DFT results

When Ni on Zr's site in ZrN (Fm-3m) (rich limits set by the pure elements or spontaneous vacancies, ignoring other compounds) is calculated with RPBE on r2SCAN geometries (remark: not checked against measurements), the solution energy (Zr-rich, Ni from bulk Ni) is 3.06 eV and the solution energy (N-rich, Ni from bulk Ni) is 1.08 eV.
We ran HSE06 at r2SCAN's lattice on the H$_{i}$-O$_{i}$ associate in zinc-blende Si$_{0.5}$Ge$_{0.5}$ (F$\bar{4}$3m) (an ordered alloy, charge -1, Cs symmetry, local vibrational mode: the 3rd highest of 8, shared by the defect's O and H) and found that its harmonic wavenumber (64-site cell, one k-point) is 906 cm-1.
We ran r2SCAN+rVV10 on a 5-atom Rh cluster on Ir(111) (unreacted with the surface) (remark: this method missed its lab check; its magnetic state differs between methods) and found that its energy of the heaped or upright form less the flat-lying form is 1.08 eV.
When gaseous B(SiMe3)Cl2 (name: dichloro(trimethylsilyl)borane) is calculated with ωB97X-D3(BJ), the B-Si distance is 2.021 Å, the B-Cl distance (center to ligand) is 1.752 Å, the Cl-B-Cl angle is 117 degrees, the smallest Cl-B-Si angle is 120 degrees and the largest Cl-B-Si angle is 122 degrees.
We ran DD-PBE0 on r2SCAN geometries on an extra Ga atom in amorphous phosphosilicate with eight Si per P (midgap Fermi level) (remark: not checked against measurements; the glass is a bond-switching model) and found that its most stable charge state is 1 e.
We ran HSE on Nb$_{W}$ in tungsten oxide (WO$_3$) (P2$_1$/c) (remark: less sure for a partly filled d or f shell; the host's gap is unsure) and found that its transition level above valence band (+3/+2) is 0.48 eV and its transition level below conduction band (+3/+2) is 2.64 eV.
When a single gas-phase pair of neutral He and Sr atoms (lowest potential curve found, separated-atom asymptote set to zero) is calculated with scalar-relativistic Hartree-Fock (remark: not checked against measurements), the interaction energy (0.3 Å apart) is 686.1 eV, the interaction energy (0.35 Å apart) is 498.5 eV, the interaction energy (0.4 Å apart) is 371.5 eV, the interaction energy (0.45 Å apart) is 279.6 eV, the interaction energy (0.5 Å apart) is 212.2 eV and the interaction energy (0.6 Å apart) is 126.6 eV.
We ran rev-vdW-DF2//r2SCAN+rVV10 on MoO$_2$Cl$_2$ on Si(100)-(2×1) with each dimer atom capped by a single H (coverage 0.85 per nm², reacted: split into MoOHCl2 (with H from the surface, on Si) and O (on Si), 1 Mo-O bond opened) (remark: not checked against measurements; other products may be lower) and found that its reactive adsorption energy from the gas (negative if exothermic) is -1.17 eV.
We ran r²SCAN on an O atom (bonded to 4 Al at 1.79 to 2.16 Å; 3.9 Å into the amorphous Al2O3 from the electrode's outer plane) in a stack of amorphous Al$_2$O$_3$ sandwiched between TiN(001) electrodes with 5.2 additional O atoms/nm² (remark: one small model of the interface; the stack has a lower, rebuilt form) and found that its Bader charge of O (ground state) is -1.74 e and its gain of electrons on the atom with a core hole (in the bands within about 1 eV of the Fermi level) is 0.00.
When Mg$_{C}$ in zinc-blende SiC is calculated with r²SCAN (remark: this charge state isn't settled), the distance from the Mg atom to its nearest neighbour, C (charge 0) is 2.11 Å and the displacement of the Mg atom from the lattice site (charge 0) is 1.33 Å.
When La$_3$B$_2$N$_4$ (Immm) (r2SCAN-relaxed structure, a < b < c) is calculated with HSE, the mean Fermi velocity is 6.76 ×10⁵ m/s.
We ran r²SCAN on O$_{i}$ in C-type Y$_2$O$_3$ (defect charge of +2) (remark: such values missed their lab check, which had only other elements) and found that its initial-state Y 3d binding-energy shift from the perfect crystal (one atom 2.3 Å from the defect's centre) is 0.75 eV, its initial-state Y 3d binding-energy shift from the perfect crystal (one atom 2.5 Å from the defect's centre) is 0.81 eV, its initial-state Y 3d binding-energy shift from the perfect crystal (one atom 2.9 Å from the defect's centre) is 0.75 eV, its initial-state Y 3d binding-energy shift from the perfect crystal (one atom 3.4 Å from the defect's centre) is 0.58 eV, its initial-state Y 3d binding-energy shift from the perfect crystal (one atom 3.6 Å from the defect's centre, the lower in value of 2 sorts there) is 0.52 eV and its initial-state Y 3d binding-energy shift from the perfect crystal (one atom 3.6 Å from the defect's centre, the higher in value of 2 sorts there) is 0.63 eV.
We ran r²SCAN on the Al atom adsorbed on the Al termination of CsCl-type OsAl(111) (ideal bulk truncation, energetically most favorable termination) (remark: this method missed its lab check on pure metals' adatoms; this ideal face wouldn't be stable in equilibrium; uses lower magnetic states in which it wasn't relaxed) and found that its migration barrier is 0.98 eV.
We ran ωB97M-V//ωB97X-D3(BJ) on the gas-phase dissociation Rh(thd)(CO)2⁺ → Rh(thd)(CO)⁺ + CO (thd: 2,2,6,6-tetramethyl-3,5-heptanedionato) (remark: not checked against measurements) and found that its dissociation energy at 0 K is 1.53 eV.
When the reaction CHC* → CH* + C* on Si-terminated NiSi2(111) is calculated with r2SCAN+rVV10//rev-vdW-DF2 (remark: the same calculation in rev-vdW-DF2 missed its lab check; the surface itself rearranges), the activation barrier from the adsorbed reactant is 2.52 eV.
When Ru(PhEt)(chd) adsorbed on Ru(0001) precovered with 10.1 H per nm² (1.59 nm² cell, PhEt: ethylbenzene, chd: 1,3-cyclohexadiene) is calculated with rev-vdW-DF2 (remark: this method missed its lab check on clean surfaces; the search may have missed a lower arrangement of the layer), the adsorption energy (negative if bound) is -1.58 eV and the change in adsorption energy from the clean surface (positive if weaker) is 0.36 eV.